Simulation summary

With r²SCAN, we obtain for a free-standing 0.49 nm diameter [001] nanowire of Ta2Si in I4/mcm (wire stoichiometry Ta4Si2, 6 atoms in the 1D unit cell) a fraction of bulk bonds broken in the ideal cut (bond cutoff 3.16 Å) of 42 % and a fraction of atoms with CN < CN_bulk in the ideal bulk-truncated structure of 100 %.